First-principles data

compound, symmetry, theory, result
hexagonal Ba6Y2Ti4O17, "P63/mmc, hexagonal", r2SCAN, Ba 5p PDOS per atom integrated over occupied states 5.9; band center ε_5p − E_VBM of occupied Ba states -10.99 eV; Y 4d PDOS per atom integrated over occupied states 1.3; band center ε_4d − E_VBM of occupied Y states -2.82 eV; Ti 3d PDOS per atom integrated over occupied states 2.1; band center ε_3d − E_VBM of occupied Ti states -2.80 eV
rhombohedral LaMg2Al9, "R-3m, rhombohedral", r2SCAN, La 5d PDOS per atom integrated over occupied states 2.5; centroid of the occupied La 5d PDOS (E_F = 0) -2.23 eV; La 4f PDOS per atom integrated over occupied states 0.2; centroid of the occupied La 4f PDOS (E_F = 0) -1.39 eV; Al 3p PDOS per atom integrated over occupied states 2.3; centroid of the occupied Al 3p PDOS (E_F = 0) -3.74 eV
Ga2P3O9F3, P63/m, r2SCAN, O 2p PDOS per atom integrated over occupied states 5.0; band center ε_2p − E_VBM of occupied O states -2.39 eV; F 2p PDOS per atom integrated over occupied states 5.5; band center ε_2p − E_VBM of occupied F states -4.20 eV
Na5W14O44, P-1, r²SCAN+U, W 5d PDOS per atom integrated over occupied states 3.0; centroid of the occupied W 5d PDOS (E_F = 0) -6.93 eV; O 2p PDOS per atom integrated over occupied states 4.8; centroid of the occupied O 2p PDOS (E_F = 0) -5.38 eV
tetragonal BaAuIn2Ga, "I4mm, tetragonal", r2SCAN, Ba 5p PDOS per atom integrated over occupied states 6.0; centroid of the occupied Ba 5p PDOS (E_F = 0) -13.68 eV; Au 5d PDOS per atom integrated over occupied states 9.6; centroid of the occupied Au 5d PDOS (E_F = 0) -4.81 eV; In 5s PDOS per atom integrated over occupied states 1.2; centroid of the occupied In 5s PDOS (E_F = 0) -5.38 eV
tetragonal BaGe2Te4, "I4/m, tetragonal", r²SCAN+rVV10, Ba 5p PDOS per atom integrated over occupied states 6.0; centroid of the occupied Ba 5p PDOS (E_F = 0) -14.53 eV; Ge 4s PDOS per atom integrated over occupied states 1.7; centroid of the occupied Ge 4s PDOS (E_F = 0) -8.48 eV; Ge 4p PDOS per atom integrated over occupied states 2.3; Te 5s PDOS per atom integrated over occupied states 1.8
monoclinic La8GaSn2, "C2/m, monoclinic", r2SCAN, La 5d PDOS per atom integrated over occupied states 2.2; centroid of the occupied La 5d PDOS (E_F = 0) -1.30 eV; La 4f PDOS per atom integrated over occupied states 0.1; centroid of the occupied La 4f PDOS (E_F = 0) -0.95 eV; Ga 4s PDOS per atom integrated over occupied states 1.1; centroid of the occupied Ga 4s PDOS (E_F = 0) -5.96 eV
monoclinic Ba2Cu(AsO4)2, "C2/m, monoclinic", r²SCAN+U, As 4p PDOS per atom integrated over occupied states 1.2; band center ε_4p − E_VBM of occupied As states -4.37 eV; O 2p PDOS per atom integrated over occupied states 5.1; band center ε_2p − E_VBM of occupied O states -2.19 eV
monoclinic Na3Mn2CrS6, "C2/m, monoclinic", r2SCAN, Mn 3d PDOS per atom integrated over occupied states 5.2; band center ε_3d − E_VBM of occupied Mn states -3.29 eV; Cr 3d PDOS per atom integrated over occupied states 4.7; band center ε_3d − E_VBM of occupied Cr states -2.34 eV; S 3p PDOS per atom integrated over occupied states 4.9; band center ε_3p − E_VBM of occupied S states -2.98 eV
Tl2Np2HfS6, C2/m, r²SCAN+rVV10, Hf 5d PDOS per atom integrated over occupied states 2.6; S 3p PDOS per atom integrated over occupied states 4.6; band center ε_3p − E_VBM of occupied S states -3.21 eV
PbFCl-type EuBrF, P4/nmm, r2SCAN, Eu 5d PDOS per atom integrated over occupied states 0.8; band center ε_5d − E_VBM of occupied Eu states -6.35 eV; Eu 4f PDOS per atom integrated over occupied states 7.0; band center ε_4f − E_VBM of occupied Eu states -0.09 eV; Br 4p PDOS per atom integrated over occupied states 5.3; band center ε_4p − E_VBM of occupied Br states -5.05 eV
orthorhombic La2Mg4RuCu, "Amm2, orthorhombic", r2SCAN, La 5d PDOS per atom integrated over occupied states 2.8; centroid of the occupied La 5d PDOS (E_F = 0) -1.71 eV; La 4f PDOS per atom integrated over occupied states 0.2; centroid of the occupied La 4f PDOS (E_F = 0) -1.34 eV; Ru 4d PDOS per atom integrated over occupied states 7.8; centroid of the occupied Ru 4d PDOS (E_F = 0) -1.83 eV
tetragonal NiRh4IrGa2, "P4/mmm, tetragonal", r2SCAN, Ni 3d PDOS per atom integrated over occupied states 8.7; centroid of the occupied Ni 3d PDOS (E_F = 0) -2.29 eV; Rh 4d PDOS per atom integrated over occupied states 8.3; centroid of the occupied Rh 4d PDOS (E_F = 0) -2.88 eV; Ir 5d PDOS per atom integrated over occupied states 7.8; centroid of the occupied Ir 5d PDOS (E_F = 0) -3.30 eV
monoclinic TlSr(CO3)2, "C2/c, monoclinic", r2SCAN, O 2p PDOS per atom integrated over occupied states 4.8; centroid of the occupied O 2p PDOS (E_F = 0) -4.32 eV
monoclinic TlAgPuCl5, "C2/c, monoclinic", r²SCAN+U, Pu 5f PDOS per atom integrated over occupied states 5.2; band center ε_5f − E_VBM of occupied Pu states -0.57 eV; Cl 3p PDOS per atom integrated over occupied states 5.4; band center ε_3p − E_VBM of occupied Cl states -2.83 eV
Zr3AlC2 MAX phase, -, r2SCAN, Zr 4d PDOS per atom integrated over occupied states 2.8; Al 3p PDOS per atom integrated over occupied states 2.2; centroid of the occupied Al 3p PDOS (E_F = 0) -1.84 eV; C 2p PDOS per atom integrated over occupied states 3.3; centroid of the occupied C 2p PDOS (E_F = 0) -2.92 eV